crystal	symmetry	method	result
SnTi₃C₂ MAX phase	-	r2SCAN	ρλ figure of merit along the worst transport axis 19.6 ×10⁻¹⁶ Ω m²
monoclinic NiCuSe₄	C2/m, no. 12	r2SCAN	ρλ figure of merit along the worst transport axis 24.2 ×10⁻¹⁶ Ω m²
tetragonal In₂Rh₂Ba	P4/nmm, no. 129	r2SCAN	ρλ figure of merit along the worst transport axis 54.1 ×10⁻¹⁶ Ω m²
hexagonal PtZr₆Se₂	P-62m, no. 189	r2SCAN	ρλ figure of merit along the worst transport axis 78.0 ×10⁻¹⁶ Ω m²
monoclinic Al₂Ga₂Mg	C2/c, no. 15	r2SCAN	ρλ figure of merit along the worst transport axis 11.1 ×10⁻¹⁶ Ω m²
Co2Pd6Cu	P-6m2	r2SCAN	ρλ figure of merit along the worst transport axis 42.5 ×10⁻¹⁶ Ω m²
tetragonal AlCoY₂	P4/mmm, no. 123	r2SCAN	ρλ figure of merit along the worst transport axis 98.5 ×10⁻¹⁶ Ω m²
rhombohedral Zn₁₆RhLa₂	R3m, no. 160	r2SCAN	ρλ figure of merit along the worst transport axis 21.5 ×10⁻¹⁶ Ω m²
tetragonal Au₃Cu₂Ta	P4/mmm, no. 123	r2SCAN	ρλ figure of merit along the worst transport axis 12.9 ×10⁻¹⁶ Ω m²
ZrTa3Fe8	R3m	r2SCAN	ρλ figure of merit along the worst transport axis 17.5 ×10⁻¹⁶ Ω m²; charge-current spin polarization Pj -10 %
tetragonal Rh₄MgSr₂Ge₃	P-4m2, no. 115	r2SCAN	ρλ figure of merit along the worst transport axis 22.6 ×10⁻¹⁶ Ω m²
tetragonal Ru₅CoSc₂B₂	P4/mbm, no. 127	r2SCAN	ρλ figure of merit along the worst transport axis 40.6 ×10⁻¹⁶ Ω m²
orthorhombic NiLuSi₂	Cmcm, no. 63	r2SCAN	ρλ figure of merit along the worst transport axis 20.5 ×10⁻¹⁶ Ω m²
monoclinic Zn₂₂Ir₃	C2/m, no. 12	r2SCAN	ρλ figure of merit along the worst transport axis 20.3 ×10⁻¹⁶ Ω m²
orthorhombic ordered Ba₀.₇₅Sr₀.₂₅Ag	Pmm2, no. 25	r2SCAN	ρλ figure of merit along the worst transport axis 36.2 ×10⁻¹⁶ Ω m²
tetragonal Ga₅Ir	I4/mcm, no. 140	r2SCAN	ρλ figure of merit along the worst transport axis 22.9 ×10⁻¹⁶ Ω m²
YbNi3	R-3m	r2SCAN	ρλ figure of merit along the worst transport axis 17.3 ×10⁻¹⁶ Ω m²; charge-current spin polarization Pj 44 %
orthorhombic Zn₃Pd₁₃	Amm2, no. 38	r2SCAN	ρλ figure of merit along the worst transport axis 11.8 ×10⁻¹⁶ Ω m²
rhombohedral In₇Mg₂Ba₃	R-3m, no. 166	r2SCAN	ρλ figure of merit along the worst transport axis 26.6 ×10⁻¹⁶ Ω m²
tetragonal Pd₇ZrSb₂	I4/mmm, no. 139	r2SCAN	ρλ figure of merit along the worst transport axis 40.6 ×10⁻¹⁶ Ω m²
tetragonal Bi₃SnAu₄Ba₂	P-4m2, no. 115	r2SCAN+rVV10	ρλ figure of merit along the worst transport axis 55.6 ×10⁻¹⁶ Ω m²
tetragonal Ru₂LaSrSi₂	P4mm, no. 99	r2SCAN	ρλ figure of merit along the worst transport axis 26.1 ×10⁻¹⁶ Ω m²
tetragonal SnZr₈	I4/mmm, no. 139	r2SCAN	ρλ figure of merit along the worst transport axis 17.5 ×10⁻¹⁶ Ω m²
CaRhSn	Pnma	r2SCAN	ρλ figure of merit along the worst transport axis 25.7 ×10⁻¹⁶ Ω m²